Simulation summary

| formula | system | theory | remark | result |
|---|---|---|---|---|
| gas-phase reaction Ni(dmap)2 → Ni(dmap)(CH3) + CH3N(CH3)CH2CHO | dmap: 1-dimethylamino-2-propoxide | rev-vdW-DF2//PBE0-D3(BJ) | not checked against measurements; a ground state's spin is unsure | reaction enthalpy at 298 K 270.2 kJ/mol |
| gas-phase reaction HCl + cyclo[OSiH2OSiH2OSiH2] → HOSiH2OSiH2OSiH2Cl | second reactant: a molecular model of a siloxane ring of three Si; surface modeled: silica | PBE0-D3(BJ)//ωB97X-D3(BJ) | not checked against measurements | reaction enthalpy at 298 K -14.2 kJ/mol |
| gas-phase reaction TaCl3 → TaCl2 + Cl | - | ωB97M(2)//PBE0-D3(BJ) | a ground state's spin is unsure | reaction enthalpy at 298 K 462.6 kJ/mol |
| the gas-phase reaction Pt(dmap)2 + H2O → Pt(OH)(dmap) + Hdmap | dmap: 1-dimethylamino-2-propoxo | ωB97M(2)//PBE0-D3(BJ) | not checked against measurements | reaction enthalpy at 298 K 201.7 kJ/mol |
| gas-phase oxidative addition RhCp(CO) + SiH4 → RhH(SiH3)Cp(CO) | - | PW6B95-D3(BJ)//ωB97X-D3(BJ) | the same calculation in ωB97M-V missed its lab check on transition metals' reaction enthalpies | reaction enthalpy at 298 K -193.3 kJ/mol |
| gas-phase reaction V(NiPr2)4 → VH(NiPr2)3 + iPrN=CMe2 | - | ωB97M(2)//PBE0-D3(BJ) | not checked against measurements | reaction enthalpy at 298 K 103.6 kJ/mol |
| gas-phase reaction Zr(MeCp)2Me(OMe) + HF → Zr(MeCp)2F(OMe) + CH4 | - | PBE0-D3(BJ) | not checked against measurements | reaction enthalpy at 298 K -202.1 kJ/mol; reaction entropy at 298 K and 1 bar 2 J/(mol K) |
| gas-phase protolysis Pt(MeCp)(CH3)3 + HI → Pt(CH3)3I + MeCpH | MeCpH: 1-methylcyclopentadiene | r2SCAN-D4//ωB97X-D3(BJ) | the same calculation in ωB97M-V missed its lab check on transition metals' reaction enthalpies | reaction enthalpy at 298 K 2.9 kJ/mol |
| oxidative addition Ni(CO)3(g) + HI(g) → NiHI(CO)3(g) | - | PW6B95-D3(BJ)//ωB97X-D3(BJ) | the same calculation in ωB97M-V missed its lab check on transition metals' reaction enthalpies; the path may end in a higher isomer of the product | reaction enthalpy at 298 K -16.2 kJ/mol |
| gas-phase reaction Al(CH3)2Cl → Al(CH3)Cl + CH3 | - | PBE0-D3(BJ) | not checked against measurements | reaction enthalpy at 298 K 333.0 kJ/mol; reaction entropy at 298 K and 1 bar 144 J/(mol K) |
| gas-phase reaction HCOOH → COOH + H | - | rev-vdW-DF2//PBE0-D3(BJ) | not checked against measurements | reaction enthalpy at 298 K 402.5 kJ/mol |
| gas-phase reaction WHCl5 → WCl4 + HCl | - | PBE0-D3(BJ) | not checked against measurements | reaction enthalpy at 298 K -18.8 kJ/mol; reaction entropy at 298 K and 1 bar 149 J/(mol K) |
| gas-phase reaction RhCl3 + CH3OH → Rh(CH3O)Cl2 + HCl | - | CCSD(T)//ωB97X-D3(BJ) | the same calculation in ωB97M-V missed its lab check on transition metals' reaction enthalpies; a ground state's spin is unsure | reaction enthalpy at 298 K 5.9 kJ/mol |
| gas-phase reaction GaH2(NEtMe) → GaH + HNEtMe | - | PBE0-D3(BJ) | not checked against measurements | reaction enthalpy at 298 K 115.1 kJ/mol; reaction entropy at 298 K and 1 bar 144 J/(mol K) |
| the gas-phase reaction Hf(CH3)2Cp2 + SiH(OSiH3)3 → Hf(Si(OSiH3)3)(CH3)Cp2 + CH4 | second reactant: a molecular model of a hydride; surface modeled: silica | ωB97M-V//ωB97X-D3(BJ) | not checked against measurements | reaction enthalpy at 298 K -33.9 kJ/mol; Gibbs energy of reaction at 100 °C and 1 bar -15.8 kJ/mol; Gibbs energy of reaction at 200 °C and 1 bar -10.0 kJ/mol; Gibbs energy of reaction at 300 °C and 1 bar -4.0 kJ/mol; Gibbs energy of reaction at 400 °C and 1 bar 2.2 kJ/mol |
| gas-phase reaction Y(OEt)3 + NH3 → Y(NH2)(OEt)2 + EtOH | - | ωB97M(2)//PBE0-D3(BJ) | not checked against measurements | reaction enthalpy at 298 K 81.2 kJ/mol |
| gas-phase abstraction reaction of H atoms with Ta(CH3)3Cl2 to give Ta(CH3)3Cl and HCl | - | ωB97M-V//ωB97X-D3(BJ) | this method missed its lab check on transition metals' reaction enthalpies; strong spin-orbit coupling is left out | reaction enthalpy at 298 K -13.5 kJ/mol; Gibbs energy of reaction at 100 °C and 1 bar -39.8 kJ/mol; Gibbs energy of reaction at 200 °C and 1 bar -47.3 kJ/mol; Gibbs energy of reaction at 300 °C and 1 bar -54.7 kJ/mol; Gibbs energy of reaction at 400 °C and 1 bar -62.0 kJ/mol |
| gas-phase reaction P(CH3)3 → P(CH3)2 + CH3 | - | r2SCAN+rVV10//PBE0-D3(BJ) | - | reaction enthalpy at 298 K 283.2 kJ/mol |
| gas-phase abstraction reaction of Cl atoms with Ga(CH3)3 to give Ga(CH2)(CH3)2 and HCl | - | PBE0-D3(BJ)//ωB97X-D3(BJ) | - | reaction enthalpy at 298 K -19.5 kJ/mol |
| insertion channel of the gas-phase SiH2 + TaCl5 reaction leading to Ta(SiH2Cl)Cl4 | - | r2SCAN-D4//ωB97X-D3(BJ) | the same calculation in ωB97M-V missed its lab check on transition metals' reaction enthalpies; the bond is only partly broken in the product | reaction enthalpy at 298 K -210.9 kJ/mol |
| gas-phase reaction SiEt(NMe2)3 → SiH(NMe2)3 + C2H4 | - | r2SCAN-D4//PBE0-D3(BJ) | not checked against measurements | reaction enthalpy at 298 K 132.6 kJ/mol |
| gas-phase reaction Bi(NEt2)3 + H2O → Bi(NEt2)2(OH) + HNEt2 | - | ωB97M(2)//PBE0-D3(BJ) | not checked against measurements | reaction enthalpy at 298 K -28.1 kJ/mol |
| homogeneous gas reaction in which ScBr3 and AlH3 swap ligands to yield ScHBr2 and AlH2Br | - | r2SCAN-D4//ωB97X-D3(BJ) | not checked against measurements | reaction enthalpy at 298 K 65.1 kJ/mol |
| gas-phase reaction SiI3OH → SiI2O + HI | - | RPBE//PBE0-D3(BJ) | not checked against measurements | reaction enthalpy at 298 K 190.0 kJ/mol |
| gas-phase reaction O2 → 2 O | - | rev-vdW-DF2//PBE0-D3(BJ) | not checked against measurements | reaction enthalpy at 298 K 585.4 kJ/mol |
| gas-phase reaction HfCl4 + Si(OH)(CH3)(OSiH3)2 → Hf(OSi(CH3)(OSiH3)2)Cl3 + HCl | second reactant: a molecular model of a silanol beside a methyl; surface modeled: a low-k organosilicate | ωB97M-V//ωB97X-D3(BJ) | not checked against measurements | reaction enthalpy at 298 K -19.6 kJ/mol; Gibbs energy of reaction at 100 °C and 1 bar -1.9 kJ/mol; Gibbs energy of reaction at 200 °C and 1 bar 3.3 kJ/mol; Gibbs energy of reaction at 300 °C and 1 bar 8.4 kJ/mol; Gibbs energy of reaction at 400 °C and 1 bar 13.5 kJ/mol |
| gas-phase reaction CH3C(CH2)CH3 → CH3CCH2 + CH3 | - | CCSD(T)//PBE0-D3(BJ) | not checked against measurements | reaction enthalpy at 298 K 412.3 kJ/mol |
| gas-phase reaction Zn(C2H5)Cl → ZnHCl + C2H4 | - | PBE0-D3(BJ) | not checked against measurements | reaction enthalpy at 298 K 120.8 kJ/mol; reaction entropy at 298 K and 1 bar 133 J/(mol K) |
| gas-phase reaction CoCp(CO) + Si(OH)(CH3)(OSiH3)2 → CoH(OSi(CH3)(OSiH3)2)Cp(CO) | second reactant: a molecular model of a silanol beside a methyl; surface modeled: a low-k organosilicate | r2SCAN-D4//ωB97X-D3(BJ) | not checked against measurements | reaction enthalpy at 298 K -31.6 kJ/mol |
| homogeneous gas reaction in which PtCl2(CO)2 and SiH2Cl2 swap ligands to yield PtHCl(CO)2 and SiHCl3 | - | PW6B95-D3(BJ)//ωB97X-D3(BJ) | not checked against measurements | reaction enthalpy at 298 K -68.6 kJ/mol |
| gas-phase reaction TaBr5 + HCl → TaBr4Cl + HBr | - | ωB97M-V//ωB97X-D3(BJ) | this method missed its lab check on transition metals' reaction enthalpies | reaction enthalpy at 298 K -4.8 kJ/mol; Gibbs energy of reaction at 100 °C and 1 bar -8.1 kJ/mol; Gibbs energy of reaction at 200 °C and 1 bar -9.2 kJ/mol; Gibbs energy of reaction at 300 °C and 1 bar -10.3 kJ/mol; Gibbs energy of reaction at 400 °C and 1 bar -11.4 kJ/mol |
| the gas-phase reaction SnCl3(OtBu) → SnCl3(OH) + Me2C=CH2 | - | ωB97M-V//PBE0-D3(BJ) | not checked against measurements | reaction enthalpy at 298 K 68.2 kJ/mol; Gibbs energy of reaction at 298 K and 1 bar 9 kJ/mol; Gibbs energy of reaction at 500 K and 1 bar -32 kJ/mol; Gibbs energy of reaction at 700 K and 1 bar -73 kJ/mol |